Computed values

Task: estimate the transition-state theory on HSE06-D3(BJ)//r²SCAN+rVV10 result for the reaction N-H* + MoCl5 → N-MoCl4* + HCl at a full inhibitor layer of butanoic acid (bound by nPrCOOH + NH2* → C4H7O2* + NH3; 4.3 per nm²) on a-Si3N4 with 4.3 NH2/nm² and 4.3 NH/nm² (at a gas pressure of 10 Pa, in a 1.16 nm² simulation cell) (remark: not checked against measurements; from a constrained structure, not a true saddle; its edge-sharing tetrahedra may be unusually reactive; its electronic state is in doubt; one patch of a glass that a learned potential made; the slab has a lower form; with estimated vibrations).
Answer: Arrhenius activation energy for reaction from the adsorbed state (400 °C) 1.63 eV and log10 of the rate constant from the adsorbed state in s⁻¹ at 400 °C -1.5